Calculations on LiAlF4 (Cmmm) with PBEsol yield a hole mass (harmonic mean over directions) of 3.204 m_e. With rVV10, we obtain for ScGe2SbTe5 (P3m1) (-0.8% biaxial strain in the (0001) plane) a hole mass (harmonic mean over directions) of 0.159 m_e, an energy relative to the unstrained cell of 0.961 meV/atom and a mean in-plane stress, positive in tension of -0.643 GPa. With PBE, we obtain for TaNbP2 (Cm) a density of 8.731 g/cm³, a mean distance to the nearest neighbour of 2.542 Å, a lattice constant a of 8.818 Å, a lattice constant b of 3.322 Å, a lattice constant c of 8.817 Å and a β of the conventional cell of 98.48 °. With SevenNet-l3i5 (machine-learned potential), we obtain for Cd$_5$S$_4$Se (R3m) (under biaxial strain of -0.8% in the (10-10) plane) an energy relative to the unstrained cell of 0.743 meV/atom and a mean in-plane stress, positive in tension of -0.553 GPa. Calculations on V$_5$Mn$_5$Si$_6$ (P31m) with MACE-MPA-0 (machine-learned potential) (remark: not the ground state) yield a volume of 12.5 Å³ per atom. Calculations on Ag$_{11}$CuSn$_4$ (Fmm2) (under biaxial strain of -3% in the (010) plane) with PBEsol yield a density of states within about 0.4 eV of the Fermi level of 0.253 states/eV per atom. Calculations on MnZn3 (P4/mmm) with PBEsol yield a net moment of 0.00 μB per atom. Calculations on gallium(III) phosphide (P6$_3$mc) (at the lattice parameters of InP) with BLYP (remark: doubtful) yield a shear modulus (Hill average) of 28.04 GPa, a Young's modulus (Hill average) of 50.52 GPa, an elastic constant C11 of 52.34 GPa, an elastic constant C12 of -4.13 GPa, an elastic constant C13 of -6.13 GPa and an elastic constant C33 of 54.62 GPa. Experiment gives unstrained GaP (F-43m) a shear modulus of 56.5 GPa and a Young's modulus of 140 GPa. Calculations on Rb$_2$Ge$_2$H$_5$Br (P4/mmm) with PBE yield a volume of 19.0 Å³ per atom. With PBEsol, we obtain for AgIn (C2/m) (remark: doubtful) an energy relative to the R-3m order of -2.321 meV/atom. With LDA, we obtain for a sheet of TaWTe4 (remark: doubtful: it includes the strain energy of another functional's geometry) an energy of formation of -0.08 eV per atom. With PBE, we obtain for CaF2-type cobalt disilicide a density of states within about 0.2 eV of the Fermi level of 0.353 states/eV per atom, a mean Fermi velocity of 7.324 10⁵ m/s, a shear modulus (Hill average) of 64.77 GPa, a Young's modulus (Hill average) of 173.0 GPa, an elastic constant C11 of 233.2 GPa and an elastic constant C12 of 145.6 GPa. Experimentally, it has a Young's modulus of 160 GPa, a C11 of 225 GPa (single crystal, 298 K, ultrasonic) and a C12 of 138 GPa (single crystal, 298 K, ultrasonic). With PBEsol, we obtain for Sc2AlGaN4 (P3m1) a lattice constant a of 3.343 Å, a lattice constant c of 31.06 Å, a density of 4.021 g/cm³ and a mean distance to the nearest neighbour of 1.962 Å. With CHGNet 0.3.0 (machine-learned potential), we obtain for TaNb$_3$C$_4$ (P-6m2) (under biaxial strain of +0.8% in the (0001) plane) an energy relative to the unstrained cell of 1.872 meV/atom and a mean in-plane stress, positive in tension of 2.896 GPa. Calculations on Y$_3$InGaN$_5$ (R3m) with SevenNet-l3i5 (machine-learned potential) yield a lowest optical phonon at the zone centre (negative if imaginary) of 70.35 cm⁻¹. Calculations on ScCd$_2$SbO$_6$ (Fm-3m) with PBE yield an energy of formation of -1.60 eV per atom.